{"formula": "ZrB2", "sg": "P-3m1", "case": "Mo substituting for Zr, 1 in 18", "xc": "DFT (PBEsol)", "substitutional energy [eV]": 2.39}
{"formula": "L12 Ni3Ge", "case": "Pd-for-Ge substitution, sublattice concentration 1/8", "xc": "DFT (r2SCAN)", "substitutional energy [eV]": 1.88}
{"formula": "tin telluride Sn5Te6", "sg": "C2/m, monoclinic", "case": "P-for-Te substitution (site 1 of 3), sublattice concentration 1/18", "xc": "r2SCAN+rVV10", "remark": "doubtful: it includes the strain energy of another functional's geometry", "substitutional energy [eV]": 0.90}
{"formula": "Fe5Pt3 intermetallic", "sg": "Cmmm, orthorhombic", "case": "Cu-for-Pt substitution (next to 8 Fe and 4 Pt), sublattice concentration 1/12", "xc": "r2SCAN+rVV10", "substitutional energy [eV]": 0.59}
{"formula": "calcium cadmium iodide CaCdI4", "sg": "C2/m, monoclinic", "case": "Te-for-I substitution (next to 1 Ca and 2 Cd), sublattice concentration 1/24", "xc": "r2SCAN+D3(BJ)", "substitutional energy [eV]": 2.18}
{"formula": "MoWS3Se", "case": "Br-for-Se substitution in a sheet, sublattice concentration 1/6", "xc": "DFT (LDA)", "remark": "doubtful: it includes the strain energy of another functional's geometry", "substitutional energy [eV]": 1.10}
{"formula": "chromium gallium germanide Cr6GaGe", "sg": "Pm-3, cubic", "case": "Sn-for-Ga substitution, sublattice concentration 1/4", "xc": "hybrid DFT (HSE06)", "remark": "doubtful: it includes the strain energy of another functional's geometry", "substitutional energy [eV]": 1.44}
{"formula": "Ag5PO4Se", "sg": "P4/nmm", "case": "Sb substituting for P, 1 in 4", "xc": "r2SCAN+D3(BJ)-ATM", "substitutional energy [eV]": 5.14}
{"formula": "Y2Mg3Si3N8", "sg": "Pm, monoclinic", "case": "Sn-for-Si substitution (site 2 of 2), sublattice concentration 1/6", "xc": "DFT (PBEsol)", "substitutional energy [eV]": 3.63}
{"formula": "magnesium zirconium nitride MgZr3N", "sg": "Pm-3m, cubic", "case": "Hf-for-Zr substitution, sublattice concentration 1/24", "xc": "hybrid DFT (HSE06)", "substitutional energy [eV]": 0.19}
{"formula": "MgCd3Zn2O6", "sg": "Pm", "case": "Al substituting for Zn (site 1 of 2), 1 in 4", "xc": "hybrid DFT (HSE06)", "remark": "doubtful: it includes the strain energy of another functional's geometry", "substitutional energy [eV]": -3.12}
{"formula": "AgCd2InS4", "sg": "I-42m", "case": "Ti substituting for In, 1 in 5", "xc": "DFT (r2SCAN)", "substitutional energy [eV]": -1.22}
{"formula": "barium zinc antimonide BaZn2Sb2", "sg": "I4/mmm, tetragonal", "case": "Si-for-Sb substitution, sublattice concentration 1/10", "xc": "hybrid DFT (HSE06)", "remark": "doubtful: it includes the strain energy of another functional's geometry", "substitutional energy [eV]": 1.39}
{"formula": "WSi4C5", "sg": "R3m, rhombohedral", "case": "Nb-for-W substitution, sublattice concentration 1/4", "xc": "optB88-vdW", "remark": "doubtful: it includes the strain energy of another functional's geometry", "substitutional energy [eV]": -0.83}
{"formula": "GaInPAs", "sg": "Pmm2, orthorhombic", "case": "S-for-P substitution (next to 2 Ga and 2 In), sublattice concentration 1/8", "xc": "MACE-MPA-0 (machine-learned potential)", "substitutional energy [eV]": -0.33}
{"formula": "CoAl5", "sg": "P-3m1", "case": "Pb substituting for Al (site 2 of 3), 1 in 20", "xc": "hybrid DFT (HSE06)", "remark": "doubtful: it includes the strain energy of another functional's geometry", "substitutional energy [eV]": 2.16}
{"formula": "Cd2Zn4S5Se", "sg": "Pm", "case": "Al substituting for Cd (next to 3 S and 1 Se), 1 in 4", "xc": "DFT (PBEsol)", "substitutional energy [eV]": 0.47}
{"formula": "cubic Laves phase Co2Ta", "case": "Al-for-Co substitution, sublattice concentration 1/16", "xc": "DFT (LDA)", "remark": "doubtful: it includes the strain energy of another functional's geometry", "substitutional energy [eV]": -0.76}
{"formula": "titanium iridium cobalt silicide TiIrCoSi", "sg": "F-43m, cubic", "case": "Ge-for-Si substitution, sublattice concentration 1/8", "xc": "DFT (PBEsol)", "remark": "not the ground state", "substitutional energy [eV]": 0.74}
{"formula": "rhombohedral Al8Mn5", "case": "In-for-Al substitution (next to 8 Al and 3 Mn), sublattice concentration 1/16", "xc": "DFT (PBEsol)", "remark": "doubtful", "substitutional energy [eV]": 1.06}
{"formula": "Pd4TiZrHfAs4", "sg": "Pm, monoclinic", "case": "Y-for-Zr substitution, sublattice concentration 1/4", "xc": "r2SCAN+D3(BJ)", "remark": "doubtful: it includes the strain energy of another functional's geometry", "substitutional energy [eV]": -0.26}
{"formula": "L10 NiPt", "sg": "P4/mmm", "case": "Na substituting for Ni, 1 in 16", "xc": "DFT (PBEsol)", "substitutional energy [eV]": 1.09}
{"formula": "famatinite Cu3SbS4", "sg": "I-42m, tetragonal", "case": "Te-for-Sb substitution, sublattice concentration 1/4", "xc": "PET-OMat-S (machine-learned potential)", "substitutional energy [eV]": 1.07}
{"formula": "IrGa2 intermetallic", "sg": "P-62m, hexagonal", "case": "In-for-Ga substitution (12-fold site), sublattice concentration 1/18", "xc": "hybrid DFT (HSE06)", "substitutional energy [eV]": 1.00}
{"formula": "Pd2SrGeP", "sg": "I4mm, tetragonal", "case": "Pt-for-Pd substitution, sublattice concentration 1/10", "xc": "PET-MAD-S 1.6 (machine-learned potential)", "substitutional energy [eV]": -0.06}
{"formula": "Ga3InAs2Sb2", "sg": "C2, monoclinic", "case": "Al-for-Ga substitution (site 2 of 2), sublattice concentration 1/12", "xc": "MACE-MPA-0 (machine-learned potential)", "substitutional energy [eV]": -0.14}
{"formula": "cesium silver chloride CsAgCl3", "sg": "I4/mmm, tetragonal", "case": "K-for-Cs substitution, sublattice concentration 1/6", "xc": "r2SCAN+SOC", "remark": "doubtful: it includes the strain energy of another functional's geometry", "substitutional energy [eV]": 0.40}
{"formula": "Pt2CuAl3 intermetallic", "sg": "P-4m2, tetragonal", "case": "Ge-for-Al substitution (next to 4 Pt), sublattice concentration 1/12", "xc": "hybrid DFT (HSE06)", "substitutional energy [eV]": 0.77}
{"formula": "titanium monosulfide (TiS)", "sg": "P63/mmc, hexagonal", "case": "Sn-for-Ti substitution, sublattice concentration 1/18", "xc": "r2SCAN+SOC", "substitutional energy [eV]": 5.02}
{"formula": "monoclinic Nb6C5", "case": "Pb-for-Nb substitution (site 2 of 2), sublattice concentration 1/18", "xc": "r2SCAN+SOC", "remark": "doubtful: it includes the strain energy of another functional's geometry", "substitutional energy [eV]": 7.02}
{"formula": "Sn6GeSi9", "sg": "Cm, monoclinic", "case": "Pb-for-Si substitution (site 8 of 9), sublattice concentration 1/27", "xc": "vdW-DF3-opt2", "remark": "doubtful: it includes the strain energy of another functional's geometry", "substitutional energy [eV]": 0.45}
{"formula": "Cd2Rb2OSe2", "sg": "C2/m, monoclinic", "case": "Sb-for-Se substitution, sublattice concentration 1/8", "xc": "r2SCAN+D3(BJ)-ATM", "remark": "doubtful: it includes the strain energy of another functional's geometry", "substitutional energy [eV]": 2.66}